{"compound": "ordered Hf2.5Zr0.5CP", "space_group": "Amm2", "method": "HSEsol", "remark": "doubtful: it includes the strain energy of another functional's geometry", "enthalpy of mixing ΔH_mix from the Cmcm end members Zr3CP and Hf3CP [meV per atom]": 5.159}